We ran rev-vdW-DF2//r²SCAN+rVV10 on the reaction HCl(g) → HCl(surface, split or whole) on initially bare Si(111), with adatoms and rest atoms (2×2), after adsorbing 2.0 HCl per nm² (1.53 nm² cell) (remark: r2SCAN+rVV10 missed its lab check on metals; a rebuilt layer, which a real surface needn't reach) and found that its mean energy of reaction for building up this coverage from zero is -2.65 eV and its average ΔE of reaction over the coverage range from 0.7 per nm² to the present coverage is -2.61 eV. When the reaction H2O(g) → O(surface) + H2(g) on Ge(110), with one H on each top Ge atom, after adsorbing 1.5 O per nm² (1.36 nm² cell) is calculated with RPBE//r²SCAN+rVV10 (remark: r2SCAN+rVV10 missed its lab check on metals), the mean energy of reaction for building up this coverage from zero is 0.02 eV. We ran r²SCAN+rVV10 on the reaction HF(g) → HF(surface, split or whole) on rearranged form of bare β-Si3N4(0001), after adsorbing 9.3 HF per nm² (1.50 nm² cell) (remark: not checked against measurements; a rebuilt layer, which a real surface needn't reach; its edge-sharing tetrahedra may be unusually reactive) and found that its mean energy of reaction for building up this coverage from zero is -3.09 eV and its average ΔE of reaction over the coverage range from 6.0 per nm² to the present coverage is -1.09 eV. When the reaction 1/2 H2(g) → H(surface) on 4H-SiC(11-20) with 1.9 H per nm² adsorbed onto the initially bare surface (surface unit cell of 1.07 nm²) is calculated with r²SCAN+rVV10 (remark: this method missed its lab check on metals), the mean energy of reaction for building up this coverage from zero is -1.27 eV.